DFT results

crystal & case & method & remark & result \\
\hline
Si(100)-(2×1) slab fully H-capped at the dimers, one H per dimer atom & etch step Cl2(g) → Cl (on a further Si) + Cl (on the site's own Si and its neighbour Si), with the surface's Si-Si parted (the first reaction of Cl2 near the Si-H end group's bond of (*Si)2(*SiH)SiH), 1.18 nm² surface cell & HSE06-D3(BJ)//r2SCAN+rVV10 & r2SCAN+rVV10 missed its lab check on barriers; another bond may react more easily & energy barrier from the adsorbed state 0.56 eV; transition-state energy relative to the separated reactants 0.27 eV; reverse barrier 1.84 eV; overall barrier (largest rise from any state to a later one) 0.56 eV \\
methyl-terminated amorphous SiO2 with residual OH (2.8 Si-CH3 and 1.4 OH per nm²), a model of SiOCH & reaction O-H* + SiH3Me → O-SiH2Me* + H2 (SiH3Me = methylsilane), 1.45 nm² supercell & r2SCAN+rVV10 & this method missed its lab check on barriers; one patch of a glass that a learned potential made; the slab may have a lower form & reaction barrier from the adsorbed state 1.60 eV; transition-state energy relative to the separated reactants 1.20 eV \\
Si0.5Ge0.5(100), with OH on each dimer's Si and H on its Ge, on alternate sides of the row & etch step (*Ge)(*GeH)(*Si)Si(OH) + HCl(g) → (*Ge)(*GeH)(*Si)SiCl + H2O(g) (HCl replacing OH), at the Si that starts bonded to O at 1.66, Si at 2.36, Ge at 2.40 and Ge at 2.47 Å, whose 1.66 Å bond breaks, 1.22 nm² cell & RPBE//r2SCAN+rVV10 & r2SCAN+rVV10 missed its lab check on barriers; one random arrangement of the alloy & activation energy E_a with respect to the adsorbed reactant state 0.98 eV; transition-state energy relative to the separated reactants 0.83 eV; E(TS) − E(adsorbed products) 0.93 eV \\
NH2/NH-terminated β-Si3N4(0001) (6.0 NH2 nm⁻², 6.0 NH nm⁻²) & reaction N-H* + Ta(NMe2)5 → N-Ta(NMe2)4* + HNMe2 (first ligand exchange), 1.50 nm² surface cell & HSE06-D3(BJ)//r2SCAN+rVV10 & r2SCAN+rVV10 missed its lab check on barriers & energy barrier measured from the adsorbed state 1.61 eV; transition-state energy relative to the separated reactants 0.81 eV; reverse activation barrier measured from the adsorbed final state 0.51 eV \\